Calculated properties

rhombohedral In<sub>3</sub>O<sub>3</sub>N (R-3m, No. 166) was studied in r2SCAN, where its C<sub>11</sub> equals 250 GPa, its C<sub>12</sub> equals 120 GPa, its C<sub>13</sub> equals 110 GPa, its C<sub>33</sub> equals 271 GPa, its C<sub>44</sub> equals 54.0 GPa and its C<sub>14</sub> equals 19.0 GPa. Within r2SCAN, Eu2Au6Al3 (R-3c) is found to have a C<sub>11</sub> of 140 GPa, a C<sub>12</sub> of 74.0 GPa, a C<sub>13</sub> of 80.3 GPa, a C<sub>33</sub> of 134 GPa, a C<sub>44</sub> of 33.0 GPa and a C<sub>14</sub> of -9.4 GPa. monoclinic Pd-Ga compound Pd<sub>7</sub>Ga<sub>3</sub> (C2/m, No. 12) was studied in r2SCAN, where its C<sub>46</sub> equals -4.9 GPa. Within r2SCAN+rVV10, C15H8BrNS2 (P-1, No. 2) is found to have a C<sub>45</sub> of -1.7 GPa, a C<sub>46</sub> of -0.2 GPa and a C<sub>56</sub> of 0.8 GPa. Ta2Pd3S8 (Pbam) was studied in r2SCAN, where its C<sub>44</sub> equals 12.3 GPa, its C<sub>55</sub> equals 15.9 GPa and its C<sub>66</sub> equals 31.5 GPa. Within r2SCAN, monoclinic yttrium hafnium fluoride YHfF<sub>7</sub> (P2<sub>1</sub>, No. 4) is found to have a C<sub>44</sub> of 28.3 GPa, a C<sub>55</sub> of 24.7 GPa, a C<sub>66</sub> of 79.1 GPa, a C<sub>15</sub> of 6.1 GPa, a C<sub>25</sub> of 13.1 GPa and a C<sub>35</sub> of -6.8 GPa. Within r2SCAN, monoclinic Nb-W-Mo compound Nb<sub>2</sub>W<sub>3</sub>Mo<sub>2</sub> (C2/m, No. 12) is found to have a C<sub>44</sub> of 95.2 GPa, a C<sub>55</sub> of 114 GPa, a C<sub>66</sub> of 94.8 GPa, a C<sub>15</sub> of -24.2 GPa, a C<sub>25</sub> of 0.1 GPa and a C<sub>35</sub> of 23.3 GPa. orthorhombic Ba-Ir-In compound BaIr<sub>2</sub>In<sub>5</sub> (Immm, No. 71) was studied in r2SCAN, where its C<sub>44</sub> equals 27.2 GPa, its C<sub>55</sub> equals 28.7 GPa and its C<sub>66</sub> equals 44.5 GPa.